Task: estimate the r²SCAN ΔSCF on r²SCAN+rVV10 geometries result for a surface Cu atom (bonded to 9 Cu, and to P of the adsorbate; 0.1 Å above the adsorbate-free surface's top heavy atom) beside intact adsorbed PMe3 on bare Cu(111) surface (at a coverage of 1.14/nm²) (remark: its lab check passed, but had no case like this).
Answer: BE(Cu 2p3/2) relative to the Fermi edge with single-line experimental calibration 933.10 eV, ΔBE(Cu 2p3/2) vs. the substrate peak 0.30 eV, initial-state term of ΔEB(Cu 2p3/2) relative to the substrate line 0.50 eV and relaxation contribution to the Cu 2p3/2 chemical shift with respect to the substrate peak -0.20 eV